Formula & Symmetry & Case & Functional & Remark & Substitution energy [eV] \\
\hline
Al$_2$YLa & P4/mmm & Ge dopant on an Al site, on 1 of 16 sublattice sites & LDA & doubtful: it includes the strain energy of another functional's geometry & -0.52 \\